Simulation summary

When tetragonal GdSc₄ intermetallic (space group I4/mmm) is calculated with MACE-MPA-0 (machine-learned potential) (remark: not the ground state; without LO-TO splitting), the highest zone-center phonon frequency is 196 cm⁻¹.

When stannite Cu₂HgGeS₄ (-1% biaxial strain in the (110) plane) is calculated with PET-OMAD-S (machine-learned potential) (remark: without LO-TO splitting), the highest zone-center phonon frequency is 369 cm⁻¹.

We ran MACE-MPA-0 (machine-learned potential) on SrGeSb2O8 (space group C2/m) (remark: without LO-TO splitting) and found that its highest zone-center phonon frequency is 776 cm⁻¹.

We ran Stillinger-Weber (force field) on trigonal Cd₆S₃SeTe₂ (space group P3m1) (remark: without LO-TO splitting) and found that its highest zone-center phonon frequency is 361 cm⁻¹.

We ran SevenNet-0 (machine-learned potential) on orthorhombic Ag₂In intermetallic (space group Cmcm) (+0.75% biaxial strain in the (001) plane) (remark: without LO-TO splitting) and found that its highest zone-center phonon frequency is 134 cm⁻¹.

We ran DFT (PBEsol) on Hf5Al (space group Cmmm) (remark: without LO-TO splitting) and found that its highest zone-center phonon frequency is 252 cm⁻¹.

We ran DFT (PBEsol) on tetragonal yttrium iron silicide (YFeSi) (space group P4/nmm) (remark: without LO-TO splitting) and found that its highest zone-center phonon frequency is 393 cm⁻¹.

When rhombohedral rubidium potassium scandium chloride (RbK₂ScCl₆) (space group R3̄) (+1.5% uniaxial strain along [11-20], other dimensions held) is calculated with DFT (PBEsol) (remark: without LO-TO splitting), the highest zone-center phonon frequency is 279 cm⁻¹.

When trigonal Zr₂VS₂Se₄ (space group P3m1) is calculated with rVV10 (remark: without LO-TO splitting), the highest zone-center phonon frequency is 316 cm⁻¹.

We ran PET-OMAD-S (machine-learned potential) on rhombohedral lead germanide (Pb₂Ge₃) (space group R3m) (remark: without LO-TO splitting) and found that its highest zone-center phonon frequency is 241 cm⁻¹.

When tetragonal LiBaOH (space group P4/nmm) is calculated with r²SCAN+D4 (remark: without LO-TO splitting), the highest zone-center phonon frequency is 936 cm⁻¹.

When tetragonal Ni₅Au intermetallic (space group P4/mmm) is calculated with DFT (PBEsol) (remark: without LO-TO splitting), the highest zone-center phonon frequency is 279 cm⁻¹.